First-principles data

Q: What does PET-OMAD-S (machine-learned potential) give for Te substituting for Sb in InSb (P3m1) (1 in 18)?
A: The energy of substitution is -0.47 eV.

Q: What does PET-MAD-S 1.6 (machine-learned potential) give for RbGaPH (P3m1)?
A: The wavenumber of the lowest-lying optical phonon at the Brillouin zone centre (negative if imaginary) is 88.53 cm^-1.

Q: What does DFT-PBEsol give for Hg2MgTe3 (Cmc2_1)?
A: The directionally averaged hole effective mass (harmonic mean) is 0.108 m_0, the modulus of rigidity (Hill average) is 12.47 GPa, the E_VRH is 33.82 GPa, the polycrystalline Poisson's ratio ν (Hill average) is 0.356 and the speed of sound (longitudinal, polycrystalline) is 2.920 km/s.

Task: estimate the DFT-PBEsol result for AgSe3Sn2Te (R-3m).
Answer: cell parameter a 8.174 Å and c-axis lattice parameter 19.83 Å

Q: What does DFT-r2SCAN give for the AsMgPd2(100) surface (Cmcm) (8.3 Å film)?
A: The DOS within ~0.2 eV of E_F is 0.372 states/eV per atom.

Task: estimate the N12 result for AlFe2Hf2InIrRh (I2_12_12_1).
Answer: formation enthalpy -0.65 eV per atom

Q: What does HSE06+BSE give for a two-dimensional structure of PtSSe (R-3m) (2 layers)?
A: The binding energy E_b of the lowest-energy direct exciton is 0.337 eV and the first bright exciton energy E_X is 1.758 eV.

Q: What does SCAN+rVV10 give for a neutral Ta vacancy in Zr3TaSi2 (Fmm2) (36-atom cell)?
A: The DOS within ~0.4 eV of E_F is 0.532 states/eV per atom.

Task: estimate the PET-OMAD-S (machine-learned potential) result for La3B4 (Immm).
Answer: formation enthalpy -0.20 eV per atom

Q: What does mBEEF give for Zr_Mg (q = 0) (14-fold site) in Cu4Mg3Zr (R-3m) (32-atom cell)?
A: The DOS within ~0.4 eV of E_F is 0.458 states/eV per atom.

Q: What does DFT-HSE06 give for Sb substituting for V in MgVO3 (Cmcm) (1 in 6)?
A: The theoretical electronic gap between occupied and empty levels is 1.467 eV, the total spin magnetic moment of the cell is 4 μB and the largest on-site spin moment is 1.030 μB.

Q: What does WC give for the ordered In0.5Al0.5P0.5Sb0.5(11-20) surface (P3m1) (8.5 Å film)?
A: The electron affinity is 3.90 eV.

When ZrAl3 (phase not stated) is measured, the work function is 3.31 eV (1400 K, approximate).
Q: What does DFT-HSE06 give for the (111) surface of L12 ZrAl3 (Pm-3m) (7.1 Å film)?
A: The WF is 4.57 eV.

Task: estimate the OFR2 result for Se_Bi in AgBi2IrO8 (P2/m) (1 in 4) (remark: doubtful: it includes the strain energy of another functional's geometry).
Answer: energy of substitution 2.22 eV

Task: estimate the HSEsol result for Ba3O8Sr3Ti (C2/m) (remark: doubtful: it includes the strain energy of another functional's geometry).
Answer: mixing energy relative to Sr6TiO8 and Ba6TiO8 in the Fm-3m structure 27.35 meV atom⁻¹

Task: estimate the DFT-r2SCAN result for the wurtzite AlP(11-20) surface (P6_3mc) (7.7 Å film).
Answer: mean nearest-neighbour (NN) spacing 2.317 Å, slab thickness between the outermost nuclei 6.113 Å and minimum distance between any two atoms 2.292 Å

Task: estimate the DFT-r2SCAN result for CuNbPtRh (I-4m2).
Answer: cell parameter a 3.934 Å, c-axis lattice parameter 7.481 Å, ρ 13.04 g/cm^3, mean nearest-neighbour (NN) spacing 2.714 Å and minimum distance between any two atoms 2.714 Å

Q: What does optPBE-vdW give for the (100) surface of ZrNb2VN4 (Imm2) (7.4 Å film) (remark: doubtful: it includes the strain energy of another functional's geometry)?
A: The surface energy σ is 2.64 J m⁻².

Task: estimate the DFT-HSE06 result for Ir_Nb in N3NbSr2 (C2/c) (1 in 4).
Answer: theoretical largest energy gap near the Fermi level 1.624 eV and theoretical electronic gap between occupied and empty levels 1.624 eV

Q: What does SevenNet-0+D3(BJ) (machine-learned potential) give for BaO2Tl2 (R-3m)?
A: The bulk modulus B_0 is 33 GPa.

Q: What does DFT (LDA) give for S_P (next to 4 Al) in ordered Ga0.5Al0.5P0.5Sb0.5 (P-4m2) (1 in 8)?
A: The energy of substitution is -0.12 eV.

Task: estimate the DFT-r2SCAN result for a substitutional Na impurity at the Co site in L10 PtCo (substituted fraction x = 1/16).
Answer: DOS within ~0.4 eV of E_F 0.782 states/eV per atom, degree of spin polarisation around E_F -62.10 %, total spin magnetic moment of the cell 36.46 μB and largest on-site spin moment 2.168 μB

Q: What does DFT-PBEsol give for a (100) film of MgScZr (about 8 Å thick, with Cd for the outermost Mg)?
A: The WF is 3.38 eV.

Q: What does HSE12s give for the GaRhZr(10-10) surface (P-62m) (6.2 Å film)?
A: The DOS within ~0.2 eV of E_F is 0.815 states/eV per atom.

Task: estimate the rSCAN result for Sn_Te (q = 0) (site 1 of 3) in ordered Sn0.8Ge0.2Te (C2/m) (30-atom cell, from the pure elements) (remark: doubtful: it includes the strain energy of another functional's geometry).
Answer: defect formation energy 1.27 eV

Task: estimate the MS0 result for the Pb2SeSnTe2(11-20) surface (P3m1) (6.7 Å film) (remark: doubtful: it includes the strain energy of another functional's geometry).
Answer: surface energy σ 0.38 J m⁻²

Task: estimate the r2SCAN+rVV10 result for the Ge2Ni2Zr(100) surface (P4/nmm) (7.6 Å film).
Answer: DOS within ~0.2 eV of E_F 0.666 states/eV per atom

Task: estimate the PET-OMAD-S (machine-learned potential) result for ordered Ta0.5Nb0.5P (C2).
Answer: bulk modulus B_0 189 GPa

Task: estimate the DFT (LDA) result for Al2Mg2S3Te2 (P-3m1).
Answer: formation enthalpy -1.05 eV per atom

Task: estimate the HSE12s result for the PtRhScY(110) surface (P4mm) (11.7 Å film) (remark: doubtful).
Answer: DOS within ~0.2 eV of E_F 0.435 states/eV per atom

Task: estimate the sX-LDA result for ordered PbSnSe0.5Te0.75S0.75 (Pm).
Answer: median photon energy hν for optical transitions 1.846 eV

Task: estimate the DFT-PBEsol result for a (100)-oriented film of CaIrSn (about 11 Å thick (on the ordered crystal's own axes), with Sr for the outermost Ca).
Answer: theoretical band gap 0.00 eV